rVV10 predicts that Sb substituting for Hg in HgCN2 (space group P21/c) (1 in 8) has a substitution energy E_sub of 0.14 eV.
HSE predicts that a Sc4PS4(110) slab (space group #87) (11.5 Å thick film) (remark: doubtful: it includes the strain energy of another functional's geometry) has a surface energy per unit area of 1.04 J/m2.
GGA-PBEsol predicts that YScAlInN4 (space group #10) has a static dielectric constant ε_0 of 38.1.
r²SCAN predicts that BaMgSiS4 (space group #11) has an a of 6.070 Å, a b-axis lattice constant of 6.829 Å and a c-axis length of 8.381 Å.
WC predicts that a LaVO4(001) slab (space group #88) (14.8 Å thick film) has a CBM depth below vacuum of 3.59 eV.
GGA-PBEsol gives a neutral Ni-on-Cu antisite (site 2 of 2) in Sc4NiCu3 (space group P4/mmm) (32-atom cell) an average DOS within approximately ±0.4 eV of the Fermi level of 0.775 states/eV per atom.
EAM (force field) predicts that a MgZr3Co2(101) slab (space group #123) (5.9 Å thick film) has a surface energy per unit area of 1.76 J/m2.
HSE predicts that Au_In in corundum-type In2O3 (space group #167) (sublattice concentration 1/12) has a calculated maximum bandgap in the neighbourhood of the Fermi energy of 1.544 eV, a calculated E_LUMO − E_HOMO of 1.544 eV, a total magnetization of the cell of 2 μ_B and a maximum local spin moment of 0.941 μ_B. Measurements on undoped In2O3 (corundum type, R-3c) find a band gap of 3.0 eV (approximate).